Calculated properties

* ordered In0.4Ga0.4Al0.2P in No. 8: PET-OMat-S (machine-learned potential) B_0 69 GPa
* chalcopyrite silver thioaluminate: PBEsol calculated density 3.983 g/cm^3, mean nearest-neighbour (NN) spacing 2.327 Å, a-axis length 5.632 Å, c-axis lattice parameter 10.46 Å, average distance from S to its 4 nearest neighbors 2.388 Å; vs measured: density 3.94 g/cm³ (chalcopyrite), a = 5.707, c = 10.28 Å (chalcopyrite, 298 K)
* ordered AlP0.75Sb0.25 in No. 38, neutral V_P defect (site 1 of 2), 32-atom supercell, referenced to the pure elements: PBE (remark: doubtful) defect formation energy 3.16 eV
* Sc2LuYO6 in No. 146: MACE-MPA-0 (machine-learned potential) B_0 156 GPa
* ordered NiGe0.5Si0.5 in No. 31, (100) face, 5.1 Å thin film: PET-OMat-S (machine-learned potential) surface energy per unit area 1.48 J m⁻²
* Nb2Zr2Ba3O12 in No. 166: PBE0 calculated energy gap 4.24 eV
* Mg3F2Br4 in I4/mmm, (100) surface, 15.4 Å film: WC calculated smallest direct gap 3.628 eV
* MnP-type IrSi in Pnma: PBE D(E) averaged from about 0.4 eV below to about 0.4 eV above E_F 0.374 states/eV per atom
* SnPbI4 in No. 10: HSE06@PBE calculated smallest direct gap 2.466 eV
* ordered AlP0.5As0.5 in No. 160: PET-OMat-S (machine-learned potential) c44 37.72 GPa, ν_H 0.257, empirically estimated Vickers hardness 6.440 GPa, polycrystalline longitudinal sound velocity 6.603 km/s, isotropic aggregate V_S 3.774 km/s, Debye temperature (elastic) 444.5 K
* W3NbC4 in No. 44, (100) face, 5.9 Å thin film: PBE mean nearest-neighbour (NN) spacing 2.093 Å, film thickness measured between the outermost atomic centers 4.476 Å, shortest interatomic distance d_min 2.015 Å
* HgSnNP in P3m1, neutral Sn interstitial, 36-atom cell, from the pure elements: PET-OMat-S (machine-learned potential) defect formation energy -0.47 eV
* GeBi2Se2Te2 in No. 160, two-dimensional (2D) nanosheet, 2-layer-thick film: PBE (remark: doubtful) work function 5.87 eV
* Zr2N in No. 136, (001) face, 6.6 Å thin film: LDA work function 3.30 eV
* Fe6Mn in No. 12: SevenNet-l3i5 (machine-learned potential) cell volume per atom 10.8 Å³ per atom
* tetragonal zirconium(IV) oxide, (100) face, 5.4 Å thin film: r2SCAN electron affinity χ 1.94 eV; vs measured: ZrO2 (phase not stated): electron affinity 2.5 eV
* HfO2, (100) film, about 9 Å thick, with Zr for the outermost Hf: PBEsol electron affinity χ 2.06 eV
* ZnAl2O4 spinel in Fd-3m: revPBE+D3 calculated energy gap 4.23 eV
* 2H-niobium(IV) selenide in No. 194, neutral Se_i defect, 24 atoms/cell: PBE+D3(BJ) D(E) averaged from about 0.4 eV below to about 0.4 eV above E_F 0.471 states/eV per atom
* GeC3 in No. 115: PET-OMat-S (machine-learned potential) (remark: doubtful: the cell and its end members may not have kept one structure) ΔH_mix from the Fd-3m end members C and Ge 829.4 meV/atom
* TiGeSi in No. 22, (110) face, 6.3 Å thin film: PBE work function 4.53 eV
* ordered In0.25Ga0.75S in No. 156, Sb_S defect (site 1 of 4), sublattice concentration 1/16: PBEsol+D3 (remark: doubtful: the moment doesn't fit the electron count, so bands are partly filled on this k-mesh) calculated largest gap near E_F 0.365 eV, calculated electronic gap between occupied and empty levels 0.000 eV
* ordered InAl0.5Ga0.5O3 in No. 146: MACE-MPA-0+D3(BJ) (machine-learned potential) B_0 188 GPa
* Pt in Fm-3m, (111) surface, 11.4 Å film: PBE work function 5.64 eV; vs measured: work function 5.7 eV ((111) face, experimental)
* beta-Si3N4 in P63/m, (0001) surface, 7.3 Å film: PBEsol mean nearest-neighbour (NN) spacing 1.681 Å, film thickness measured between the outermost atomic centers 6.394 Å, shortest interatomic distance d_min 1.609 Å
* ordered Mg0.2Cd0.8S0.2Se0.8 in No. 44: PET-OMAD-S (machine-learned potential) ΔH_f -0.72 eV per atom
* ordered Ta0.5Nb0.5As0.5P0.5 in No. 44: PBEsol cell volume per atom 16.3 Å³ per atom
* GeBiSbTe4 in No. 160, two-dimensional (2D) nanosheet, 2-layer-thick film: SCAN (remark: doubtful) work function 4.39 eV
* MnNa2Cl4 in No. 55, (010) face, 12.0 Å thin film: PBE+U net spin moment 0.71 μB per atom
* PdCs2I2F4 in No. 12: PBE ΔH_f -1.73 eV per atom
* WMoTe4 in Pmma, sheet, 1 layer: SevenNet-0 (machine-learned potential) (remark: doubtful: it includes the strain energy of another functional's geometry) ΔH_f -0.27 eV per atom
* Cd3S2Se in No. 156: PBE cell volume per atom 27.1 Å³ per atom